[r2SCAN+U] YMn2O5 (space group Pbam), (010) surface, ending in 2 O over Y: E_CBM − E_SS (lowest unoccupied surface state) = 1.18 eV, tensile surface stress τ averaged over in-plane directions = -2.2 N/m
[DFT (r2SCAN)] w-boron nitride(21-30) surface (space group P63mc), terminated by BN over BN: E_CBM − E_SS (lowest unoccupied surface state) = 1.29 eV, tensile surface stress τ averaged over in-plane directions = -1.0 N/m
[r2SCAN+rVV10] monoclinic VS3(10-3) surface (space group P21/m), terminated by S (out of VS) over S, S, V (out of VS) and VS: E_CBM − E_SS (lowest unoccupied surface state) = 0.35 eV, tensile surface stress τ averaged over in-plane directions = 0.2 N/m
[DFT (r2SCAN)] orthorhombic Al4SnO7(110) surface (space group Pmn21), terminated by Al over O: E_CBM − E_SS (lowest unoccupied surface state) = 0.20 eV, tensile surface stress τ averaged over in-plane directions = -0.3 N/m
[DFT (r2SCAN)] beta-zinc tetraborate(110) surface, terminated by BO over 3 O: E_CBM − E_SS (lowest unoccupied surface state) = 1.23 eV, tensile surface stress τ averaged over in-plane directions = 1.2 N/m
[DFT (r2SCAN)] WO3 (space group Pm-3m), (100) surface, ending in half a plane of O over WO2: E_CBM − E_SS (lowest unoccupied surface state) = 0.54 eV, tensile surface stress τ averaged over in-plane directions = 4.4 N/m
[DFT (r2SCAN)] orthorhombic BaY2ZnO5(100) surface (space group Pnma), terminated by 2 O over Y: E_CBM − E_SS (lowest unoccupied surface state) = 0.65 eV, tensile surface stress τ averaged over in-plane directions = -0.1 N/m
[DFT (r2SCAN)] AgCrF7 (space group Pnma), (010) surface, ending in 2 F over AgCrF3: E_CBM − E_SS (lowest unoccupied surface state) = 0.15 eV, tensile surface stress τ averaged over in-plane directions = 0.1 N/m
[DFT (r2SCAN)] Na3OCl (space group Pm-3m), (110) surface, ending in half a plane of Na over NaOCl: E_CBM − E_SS (lowest unoccupied surface state) = 0.45 eV, tensile surface stress τ averaged over in-plane directions = 0.2 N/m
[r2SCAN+rVV10] ZnMoTeO6 (space group P21212), (013) surface, ending in half a plane of O over half a plane of Te, O (out of ZnO2), half a plane of O, Mo, O, O, half a plane of O, ZnO (out of ZnO2), half a plane of Te, ZnO2, half a plane of O and Mo: E_CBM − E_SS (lowest unoccupied surface state) = 0.26 eV, tensile surface stress τ averaged over in-plane directions = 0.3 N/m
[r2SCAN+U] orthorhombic BaFe2(P2O7)F2(100) surface (space group Pmmn), terminated by a half-occupied layer of Fe over 2 O: E_CBM − E_SS (lowest unoccupied surface state) = 0.61 eV, tensile surface stress τ averaged over in-plane directions = 0.6 N/m
[DFT (r2SCAN)] orthorhombic Na2ZnS2(110) surface (space group Ibam), terminated by Na over S: E_CBM − E_SS (lowest unoccupied surface state) = 0.31 eV, tensile surface stress τ averaged over in-plane directions = -0.4 N/m
[r2SCAN+U] CoAl4B2O10 (space group P21/c), (100) surface, ending in half a plane of Co over O: E_CBM − E_SS (lowest unoccupied surface state) = 1.50 eV, tensile surface stress τ averaged over in-plane directions = 2.0 N/m
[DFT (r2SCAN)] rhombohedral CaLa2ZrO6(10-14) surface (space group R-3), terminated by 2 O over LaO: E_CBM − E_SS (lowest unoccupied surface state) = 0.51 eV, tensile surface stress τ averaged over in-plane directions = 1.2 N/m
[DFT (r2SCAN)] L-Mg2NF(001) surface, terminated by Mg over NF: E_CBM − E_SS (lowest unoccupied surface state) = 0.32 eV, tensile surface stress τ averaged over in-plane directions = 2.0 N/m
[r2SCAN+rVV10] rhombohedral potassium hexachlorocadmate(01-12) surface (space group R-3c), terminated by a half-occupied layer of K over Cl: E_CBM − E_SS (lowest unoccupied surface state) = 0.18 eV, tensile surface stress τ averaged over in-plane directions = 0.2 N/m
[DFT (r2SCAN)] monoclinic Ca3Al2N4(100) surface (space group C2/c), terminated by a half-occupied layer of Ca over CaN: E_CBM − E_SS (lowest unoccupied surface state) = 1.76 eV, tensile surface stress τ averaged over in-plane directions = 2.0 N/m
[DFT (r2SCAN)] orthorhombic RbGd2CuS4(100) surface (space group Cmcm), terminated by RbGd2CuS4 over RbGd2CuS4: E_CBM − E_SS (lowest unoccupied surface state) = 0.10 eV, tensile surface stress τ averaged over in-plane directions = 0.3 N/m
[DFT (r2SCAN)] minrecordite CaZn(CO3)2(0001) surface, terminated by a half-occupied layer of Zn over CO3: E_CBM − E_SS (lowest unoccupied surface state) = 0.14 eV, tensile surface stress τ averaged over in-plane directions = -0.5 N/m
[DFT (r2SCAN)] rhombohedral SrZr(BO3)2(01-12) surface (space group R-3), terminated by O over B, O, O and SrZr: E_CBM − E_SS (lowest unoccupied surface state) = 0.15 eV, tensile surface stress τ averaged over in-plane directions = 0.4 N/m
[r2SCAN+rVV10] orthorhombic InAsS3(101) surface (space group Pnma), terminated by As over S and S: E_CBM − E_SS (lowest unoccupied surface state) = 0.58 eV, tensile surface stress τ averaged over in-plane directions = 0.4 N/m
[DFT (r2SCAN)] chalcopyrite BeSiAs2(110) surface, terminated by BeSiAs2 over BeSiAs2: E_CBM − E_SS (lowest unoccupied surface state) = 0.73 eV, tensile surface stress τ averaged over in-plane directions = 0.7 N/m
[DFT (r2SCAN)] triclinic bismuth octaborate(001) surface (space group P-1), terminated by O over BiB2O2: E_CBM − E_SS (lowest unoccupied surface state) = 0.75 eV, tensile surface stress τ averaged over in-plane directions = -0.4 N/m
[r2SCAN+rVV10] Bi3ScSe6 (space group P21/m), (10-1) surface, ending in Bi (out of BiSe) over Se (out of BiSe) and Se: E_CBM − E_SS (lowest unoccupied surface state) = 0.24 eV, tensile surface stress τ averaged over in-plane directions = 0.9 N/m
[r2SCAN+rVV10] tetragonal zinc tin antimonide(110) surface (space group I-42d), terminated by Sb over ZnSn: E_CBM − E_SS (lowest unoccupied surface state) = 0.14 eV, tensile surface stress τ averaged over in-plane directions = 0.5 N/m
[DFT (r2SCAN)] monoclinic Li4Sr3Si2N6(110) surface (space group C2/m), terminated by a half-occupied layer of Sr over N: E_CBM − E_SS (lowest unoccupied surface state) = 1.92 eV, tensile surface stress τ averaged over in-plane directions = 1.5 N/m
[r2SCAN+rVV10] C9H4FeN2O4 (space group P21/c), (001) surface, ending in H (out of CH2) over N (out of CN), C (out of CH), H (out of CH), C (out of CN), N, CH (out of CH2) and C: E_CBM − E_SS (lowest unoccupied surface state) = 0.29 eV, tensile surface stress τ averaged over in-plane directions = -0.1 N/m
[r2SCAN+rVV10] triclinic TlBi2Cl7(100) surface (space group P-1), terminated by Cl over Tl and Cl: E_CBM − E_SS (lowest unoccupied surface state) = 0.29 eV, tensile surface stress τ averaged over in-plane directions = 0.0 N/m
[DFT (r2SCAN)] monoclinic Zr2O(AsO4)2(001) surface (space group C2/m), terminated by ZrO3 over OAs: E_CBM − E_SS (lowest unoccupied surface state) = 0.44 eV, tensile surface stress τ averaged over in-plane directions = 0.8 N/m
[DFT (r2SCAN)] orthorhombic ZnPdPt2O6(021) surface (space group Cmmm), terminated by 2 O over O: E_CBM − E_SS (lowest unoccupied surface state) = 0.53 eV, tensile surface stress τ averaged over in-plane directions = 2.0 N/m
[DFT (r2SCAN)] monoclinic strontium tellurite(001) surface (space group P21/c), terminated by O over Sr: E_CBM − E_SS (lowest unoccupied surface state) = 0.11 eV, tensile surface stress τ averaged over in-plane directions = 0.0 N/m
[DFT (r2SCAN)] alpha-copper pyrophosphate(001) surface (space group C2/c), terminated by Cu over 2 O: E_CBM − E_SS (lowest unoccupied surface state) = 0.21 eV, tensile surface stress τ averaged over in-plane directions = -1.5 N/m